[B3LYP-D4/C-PCM] second transition state in the aqueous cleavage of the Si-H bond of Si(OH)3-H by OH⁻, 3 further explicit waters, etchant at 1 mol/L, associative path; at this point: Si-H breaks: internuclear distance of the scissile Si–H bond to the leaving group = 2.223 Å, imaginary-mode frequency νi (magnitude) = 388 cm-1
[PBE0-D3(BJ)] gaseous SiH2(NHtBu)2: Si-H bond length (central atom to ligand) = 1.486 Å, Si-N bond length (central atom to ligand) = 1.719 Å, IAO net atomic charge on the central silicon atom = 1.02 e, Bader partial charge on the Si centre = 2.96 e
[B3LYP-D4/C-PCM] intermediate in the aqueous cleavage of the Si-H bond of Si(GeH3)(SiH3)(OH)-H (a cluster model of SiGe) by OH⁻, 3 further explicit waters, etchant at 1 mol/L, associative path; at this point: adduct: internuclear distance of the scissile Si–H bond to the leaving group = 1.495 Å
[ωB97X-D3(BJ)] the reactant complex of the gas-phase insertion SiH3N(CH3)2 + SiF2 → CH3N(CH3)SiH2SiHF2, singlet: length of the Si–H bond that is cleaved in the reaction = 1.47 Å, Mayer bond order of the Si–H bond broken in the reaction = 0.97, silicon–silicon distance for the bond formed by the reaction = 3.18 Å, Si–Si Mayer bond order (bond formed in the reaction) = 0.05, r_Si–H (bond formed during the reaction) = 3.34 Å, Mayer bond order (MBO) of the Si–H bond created during the reaction = 0.00
[B3LYP-D4/C-PCM] intermediate in the aqueous cleavage of the Si-H bond of SiH(GeH3)F-H (a cluster model of SiGe) by HF, 3 further explicit waters, etchant at 1 mol/L, associative path; at this point: adduct: internuclear distance of the scissile Si–H bond to the leaving group = 1.485 Å
[ωB97X-D3(BJ)] vapor-phase ligand metathesis of SiH2Cl2 with AlCl3 giving SiHCl3 and AlHCl2: Si–H bond distance (reacting bond, first reactant) = 1.47 Å, Mayer bond index for the Si-H bond that reacts in the first reactant = 0.94, Hirshfeld atomic charge on silicon in reactant 1 = 0.35 e, r(Al-Cl) for the reacting bond of reactant 2 = 2.07 Å, Mayer bond order of the reacting Al-Cl bond in the second reactant = 1.27, Hirshfeld charge on Al in the second reactant = 0.54 e
[ωB97X-D3(BJ)] gaseous SiH(NSi2H6)⁻, doublet, anion of: (disilylamido)hydridosilicon: Si–H distance (center to ligand) = 1.549 Å, Si–N distance (center to ligand) = 1.860 Å, H-Si-N angle (at the central atom) = 93 degrees
[ωB97X-D3(BJ)] transition state of the gas-phase reaction MoH2Cp2 + cyclo[OSiH2OSiH2] → MoH(OSiH2OSiH3)Cp2, singlet path; second reactant: a molecular model of a siloxane ring of two Si; surface modeled: silica: incipient Si–H bond distance = 1.51 Å, Mayer bond order of the forming Si-H bond = 0.71
[B3LYP-D4/C-PCM] first transition state in the aqueous cleavage of the Si-H bond of Si(OH)-H on an edge of a ten-atom cage cut from silicon and capped with H, as on a (100) face (a cluster model of silicon) by OH⁻, 3 further explicit waters, etchant at 1 mol/L, associative path; at this point: Si-O forms: internuclear distance of the scissile Si–H bond to the leaving group = 1.517 Å, imaginary-mode frequency νi (magnitude) = 126 cm-1, Si···O distance for the bond being formed = 2.479 Å, angle of the bond being formed to the leaving-group bond = 173 deg
[ωB97X-D3(BJ)] gas-phase addition TS for OsO4 + SiH4 → OsH(O)3(SiH3O), on the singlet potential energy surface: length of the breaking Si–H bond = 1.67 Å, MBO of the breaking Si–H bond = 0.52, incipient Os–H bond distance = 1.87 Å, Mayer bond order of the forming Os-H bond = 0.37, incipient Si–O bond distance = 1.90 Å, Mayer bond order of the forming Si-O bond = 0.57
[B3LYP-D4/C-PCM] intermediate in the aqueous cleavage of the Si-H bond of Si(SiH3)(SnH3)(OH)-H (a cluster model of SiGeSn) by HF, 3 further explicit waters, etchant at 1 mol/L, associative path; at this point: adduct: internuclear distance of the scissile Si–H bond to the leaving group = 1.481 Å, new Si–F bond length = 1.756 Å, angle between the newly formed bond and the leaving-group bond = 94 deg
[B3LYP-D4/C-PCM] the second transition state in the aqueous cleavage of the Si-H bond of Si(OH)-H on an edge of a ten-atom cage cut from silicon and capped with H, as on a (100) face (a cluster model of silicon) by F⁻, 3 further explicit waters, etchant at 1 mol/L, associative path; at this point: Si-H breaks and 2 H transfers: internuclear distance of the scissile Si–H bond to the leaving group = 2.056 Å, imaginary-mode frequency νi (magnitude) = 859 cm-1
[B3LYP-D4/C-PCM] second transition state in the aqueous cleavage of the Si-H bond of SiH(GeH3)F-H (a cluster model of SiGe) by F⁻, 3 further explicit waters, etchant at 1 mol/L, associative path; at this point: Si-O forms, Si-H breaks and 2 H transfers: internuclear distance of the scissile Si–H bond to the leaving group = 2.072 Å, imaginary-mode frequency νi (magnitude) = 576 cm-1
[B3LYP-D4/C-PCM] SiH(GeH3)2-H(aq), initial state, bond at the dash not yet attacked: internuclear distance of the scissile Si–H bond to the leaving group = 1.488 Å
[B3LYP-D4/C-PCM] first intermediate in the aqueous cleavage of the Si-H bond of SiF3-H by HF, 3 further explicit waters, etchant at 1 mol/L, associative path; at this point: adduct: internuclear distance of the scissile Si–H bond to the leaving group = 1.468 Å
[B3LYP-D4/C-PCM] second transition state in the aqueous cleavage of the Si-H bond of SiH(SiH3)2-H (a cluster model of silicon) by water (helped by F⁻), 3 further explicit waters, etchant at 1 mol/L, associative path; at this point: Si-H breaks and 2 H transfers: internuclear distance of the scissile Si–H bond to the leaving group = 1.920 Å, imaginary-mode frequency νi (magnitude) = 1212 cm-1
[B3LYP-D4/C-PCM] second intermediate in the aqueous cleavage of the Si-H bond of SiH2F-H by water, 3 further explicit waters, in pure water, associative path; at this point: adduct: internuclear distance of the scissile Si–H bond to the leaving group = 1.491 Å, new Si–O bond length = 1.871 Å, angle between the newly formed bond and the leaving-group bond = 91 deg
[ωB97X-D3(BJ)] gas-phase oxidative addition MoCp(CO)(NO) + SiH2Cl2 → MoH(SiHCl2)Cp(CO)(NO) (remark: the bond is only partly broken in the product): Si···H separation in the product after cleavage of this bond = 1.90 Å, Mayer bond index for the cleaved Si-H bond in the product = 0.28, new Mo–Si bond length in the product = 2.43 Å, MBO(Mo–Si) for the new bond in the product = 0.84, new Mo–H bond length in the product = 1.73 Å, MBO(Mo–H) for the new bond in the product = 0.62
[ωB97X-D3(BJ)] gaseous SiH2(NsBu2)⁺, singlet, cation of: (di-sec-butylamido)dihydridosilicon: Si–H distance (center to ligand) = 1.465 Å, d(Si–N) = 1.636 Å, angle subtended at Si by two H atoms = 120 deg, smallest H–Si–N bond angle = 117 deg, largest ∠H–Si–N = 123 deg
[ωB97X-D3(BJ)] gaseous SiH2, name: silylene: Si–H distance (center to ligand) = 1.520 Å, angle subtended at Si by two H atoms = 92 deg
[B3LYP-D4/C-PCM] intermediate in the aqueous cleavage of the Si-H bond of SiH(SiH3)2-H (a cluster model of silicon) by F⁻, 3 further explicit waters, etchant at 1 mol/L, associative path; at this point: adduct: internuclear distance of the scissile Si–H bond to the leaving group = 1.493 Å, new Si–F bond length = 1.920 Å, angle between the newly formed bond and the leaving-group bond = 86 deg
[ωB97X-D3(BJ)] the gas-phase abstraction SiH4 + Cl → SiH3 + HCl: Si–H bond distance (reacting bond, first reactant) = 1.48 Å, Mayer bond index for the Si-H bond that reacts in the first reactant = 0.96, Hirshfeld atomic charge on silicon in reactant 1 = 0.29 e
[ωB97X-D3(BJ)] gaseous SiH2FI⁺, doublet, cation of: fluoroiodosilane: Si–H distance (center to ligand) = 1.466 Å, d(Si–F) = 1.567 Å, d(Si–I) = 2.566 Å, bond angle ∠(F–Si–H) = 114 deg, bond angle ∠(F–Si–I) = 104 deg, angle subtended at Si by two H atoms = 121 deg
[B3LYP-D4/C-PCM] the second transition state in the aqueous cleavage of the Si-H bond of Si(SiH3)(SnH3)(OH)-H (a cluster model of SiGeSn) by HF, 3 further explicit waters, etchant at 1 mol/L, associative path; at this point: Si-H breaks and H transfer: internuclear distance of the scissile Si–H bond to the leaving group = 1.808 Å, imaginary-mode frequency νi (magnitude) = 975 cm-1
[B3LYP-D4/C-PCM] second transition state in the aqueous cleavage of the Si-H bond of Si(GeH3)2F-H (a cluster model of SiGe) by water, 3 further explicit waters, in pure water, associative path; at this point: Si-H breaks and H transfer: internuclear distance of the scissile Si–H bond to the leaving group = 1.764 Å, imaginary-mode frequency νi (magnitude) = 989 cm-1
[ωB97X-D3(BJ)] abstraction reaction SiHF3 + H → SiF3 + H2 in the gas phase: Si–H bond distance (reacting bond, first reactant) = 1.46 Å, Mayer bond index for the Si-H bond that reacts in the first reactant = 0.97, Hirshfeld atomic charge on silicon in reactant 1 = 0.61 e
[ωB97X-D3(BJ)] gas-phase insertion reaction of SiH2 with SiH(CH3)3 giving CH3Si(CH3)2SiH3: Si···H separation in the product after cleavage of this bond = 3.19 Å, Mayer bond index for the cleaved Si-H bond in the product = 0.00, Si-Si distance (new bond in the product) = 2.33 Å, Si-Si Mayer bond order (new bond in the product) = 0.93, new Si–H bond length in the product = 1.49 Å, MBO(Si–H) for the new bond in the product = 0.95
[B3LYP-D4/C-PCM] intermediate in the aqueous cleavage of the Si-H bond of Si(OH)2F-H by water, 3 further explicit waters, in pure water, associative path; at this point: adduct: internuclear distance of the scissile Si–H bond to the leaving group = 1.484 Å
[B3LYP-D4/C-PCM] first transition state in the aqueous oxidation of the Si-H bond of SiH2F-H by peracetic acid, 3 further explicit waters, etchant at 1 mol/L, multistep oxidation; at this point: Si-O forms and H transfer: internuclear distance of the scissile Si–H bond to the leaving group = 1.479 Å, imaginary-mode frequency νi (magnitude) = 444 cm-1, Si···O distance for the bond being formed = 2.163 Å, angle of the bond being formed to the leaving-group bond = 77 deg
[B3LYP-D4/C-PCM] first intermediate in the aqueous cleavage of the Si-H bond of SiH(SiH3)2-H (a cluster model of silicon) by OH⁻, 3 further explicit waters, etchant at 1 mol/L, associative path; at this point: adduct: internuclear distance of the scissile Si–H bond to the leaving group = 1.497 Å, new Si–O bond length = 1.910 Å, angle between the newly formed bond and the leaving-group bond = 85 deg
[ωB97X-D3(BJ)] vapor-phase ligand metathesis of SiH2I2 with SiH3N(CH3)2 giving SiHI2N(CH3)2 and SiH4: Si–H bond distance (reacting bond, first reactant) = 1.48 Å, Mayer bond index for the Si-H bond that reacts in the first reactant = 0.94, Hirshfeld atomic charge on silicon in reactant 1 = 0.24 e, r(Si-N) for the reacting bond of reactant 2 = 1.72 Å, Mayer bond order of the reacting Si-N bond in the second reactant = 1.11, Hirshfeld charge on Si in the second reactant = 0.34 e
[B3LYP-D4/C-PCM] second transition state in the aqueous cleavage of the Si-H bond of SiH(SiH3)2-H (a cluster model of silicon) by HF2⁻, 4 further explicit waters, etchant at 1 mol/L, associative path; at this point: Si-H breaks and H transfer: internuclear distance of the scissile Si–H bond to the leaving group = 1.892 Å, imaginary-mode frequency νi (magnitude) = 448 cm-1